amorphous 2:1:1 indium-gallium-zinc oxide, O atom (bonded to 2 In and 2 Zn; 2.47 Å from the defect) at an O vacancy with one H 2.6 Å away (charge -1; as H on metal; the missing O was bonded to 1 In, 1 Ga and 2 Zn; the metals nearest to the vacant site are Ga at 1.6 Å, In at 1.7 Å, Zn at 2.2 Å, Zn at 2.3 Å and Zn at 3.6 Å) by r²SCAN (remark: such values missed their lab check; a learned potential made the glass; metals trap two of the electrons, and in HSE06 such forms are almost never as stable as charge +1) -> quadrupole coupling C_Q of ¹⁷O 1.82 MHz, field-gradient asymmetry η 0.08
amorphous 3:1:1 indium-gallium-zinc oxide, O atom (bonded to 3 In and 1 Zn at 1.97 to 2.22 Å), sample 8, generated by quenching, no defect introduced by HSE06 on r2SCAN geometries (remark: such values missed their lab check; a learned potential made the glass) -> quadrupole coupling C_Q of ¹⁷O 0.86 MHz
Pb monomer on monolayer WS$_{2}$ by r2SCAN+rVV10 (remark: this method missed its lab check on metal adatoms) -> adsorption energy from the free atom (negative if bound) -0.947 eV
elementary step SiH$_{4}$* → SiH$_{3}$* + H* on the Co/Si-terminated CoSi(100) surface precovered by 3.2 Me-amd nm⁻², 1.56 nm² cell, Me-amd: N,N'-dimethylacetamidinate by harmonic transition-state theory on optB88-vdW//rev-vdW-DF2 (remark: the same calculation in rev-vdW-DF2 missed its lab check on clean surfaces' barriers; the layer has a lower arrangement that the search missed) -> log10 of the reaction probability per collision from the gas (300 °C, if the layer doesn't block it) -0.1
a 4-atom Bi cluster on bare GaAs(110), lowest form found, unreacted with the surface by HSE06+D3(BJ)//r2SCAN+rVV10 (remark: the same calculation in r2SCAN+rVV10 missed its lab check) -> binding energy per atom against isolated adatoms (positive if bound) 0.86 eV, binding energy per atom against free atoms (positive if bound) 2.89 eV, energy to split into adsorbed clusters of 2 and 2 atoms 2.08 eV
Zn,W-codoped polar orthorhombic Hf$_{0.5}$Zr$_{0.5}$O$_{2}$ (Pca2₁) with 6.25% Zn and 6.25% W on the cation sites, zero pressure, one Hf$_{14}$Zr$_{14}$Zn$_{2}$W$_{2}$O$_{64}$ SQS by r²SCAN (remark: not checked against measurements) -> mean optical permittivity 4.99
bare Cu(111), band of the C-O stretch of CO bonded to Mo (the lower in wavenumber of 2 such; 4 modes per cell) at the reacting site after the step Mo(CO)6 → Mo(CO)5* + CO*, 0.9 nm² cell by r2SCAN+rVV10 (remark: not checked against measurements; the product may have lower forms) -> infrared intensity (per cell, field normal to the surface) 5.7 km/mol
bare (111)-oriented aluminum surface, ordered monolayer of the phosphonic acid C10H6F17O3P (R-PO(OH)2 → RPO3H* + ½ H2, R = 1H,1H,2H,2H-perfluorodecyl), 3.63 molecules/nm², 1 per cell by r2SCAN+rVV10 on rev-vdW-DF2 geometries (remark: not checked against measurements; a thicker slab binds a little more weakly) -> reaction energy per molecule (from the uncoated surface and the gas, negative if favourable) -3.27 eV